According to r²SCAN+rVV10, the (021) surface of Sr2Pd2Sb in C2/c has a workfunction of 3.2 eV.
According to r²SCAN+rVV10, the (100) surface of LiSiBO4 in I-4 has a surface energy of 1.4 J/m^2.
According to r²SCAN, La16 O16 Re1 S8 Se3 in Cm has a calculated density of 5.72 g/cm³, a formation energy with respect to competing phases of 166 meV/atom and a cohesive energy of the solid of 6.36 eV/atom.
According to derived from HSE06, and from the study of doping limits (r²SCAN, against HSE06's band edges), β-NaFeO2-type MgSnN2 has a width of the Fermi-level window between the doping limits of 1.70 eV.
According to r²SCAN+rVV10, the (103) face of Hf4RhCu intermetallic in P4/mmm has a surface energy of 2.1 J/m^2.
At the HSE level, MoSb2O6 in C2/m shows a theoretical minimum direct energy gap of 2.62 eV and a theoretical E_g^SOC of 2.49 eV.
At the r²SCAN level, the (211) face of tantalum gallium boride (Ta4GaB) in P4/nbm shows a surface energy of 2.8 J/m^2.
According to the filling of voids (a learned potential's choice of filling), As2 Ni2 O8 Sr1 in R-3 has a number of Li atoms inserted per formula unit of 2.
According to a search for surface states (r²SCAN+rVV10), Ag2CdGeTeSe3 in Cm (remark: may differ on a face or cut of like energy; a learned potential puts a cut that couldn't be used 0.07 J/m² lower; a narrow gap among heavy atoms, without spin-orbit coupling) has a theoretical band gap of the surface at the semilocal level of 0.18 eV.
According to the study of a defect (r²SCAN, against HSE06's band edges, with one trapped carrier's self-interaction removed), interstitial Li in Ba3Mo2O9 in R-3c has a defect formation energy at mid-gap under the most favorable growth conditions of 0.22 eV and an energy to form the interstitial from its elemental reservoir at a mid-gap Fermi level of -1.53 eV.
According to r²SCAN+rVV10, rhodium telluride (Rh3Te2) in Cmcm (remark: with most of the surface rearranged) has an elongation of the equilibrium crystal habit of 1.22, an equilibrium crystal shape (ECS) flatness of 1.17, a Wulff area fraction of the main facet family of 34 %, a Wulff-averaged surface energy of 1.08 J/m^2, a formation energy of a 5-nanometer particle of -0.138 eV/atom and an equilibrium morphology sphericity of 0.92.
According to r²SCAN, gallium tin sulfide (Ga4SnS4) in Pa-3 has a theoretical minimum direct energy gap of 2.29 eV.
At the r²SCAN+rVV10 level, C2 La2 Te1 in C2/c shows a rigidity modulus of 29 GPa and a Young's modulus of elasticity of 77 GPa.
At the GGA-PBEsol level, Nb2CS MAX phase in P63/mmc shows a net spin moment of 0.0 μ_B/atom.
According to a hydrogen-like model (on r²SCAN+rVV10's band mass), Te substituting for Sb in gallium aluminum antimonide (Ga7AlSb8) in F-43m (remark: a hydrogen-like estimate) has a HSE06 donor ionization energy of 0.01 eV and a deepest defect level from the nearest band edge (HSE06) of 0.01 eV.
At the r²SCAN level, C1 Ge3 Nd5 in P6_3/mcm shows a V/N of 25 Å^3/atom.
At the r²SCAN, from the Fermi surface level, WIr2 in Pnma shows a mean intraband plasma frequency of 2.85 eV.
At the HSE level, As1 Cu1 In2 Te2 in Cc shows a theoretical energy band gap of 0.7 eV.
According to r²SCAN, Mn2 O7 Sb2 in Fd-3m has a calculated density of 5.89 g/cm³, a formation energy with respect to competing phases of 87 meV/atom and a cohesive energy of the solid of 4.51 eV/atom.
At the r²SCAN level, Ta2V3Co intermetallic in R-3m (spin-restricted) shows a theoretical energy band gap of 0.0 eV.
According to HSE, calcium mercury zinc telluride (Ca2HgZnTe4) in I-42m has a theoretical minimum direct energy gap of 1.80 eV.
According to r²SCAN+D4, Ge15 S48 Si16 Zn1 in P1 has an E_f of -0.6 eV/atom.
According to r²SCAN, gadolinium scandium oxide (Gd3ScO) in Pm-3m has a V/N of 24 Å^3/atom.
According to r²SCAN, Na2 O11 Sb4 in R-3c has a K_0 of 164 GPa.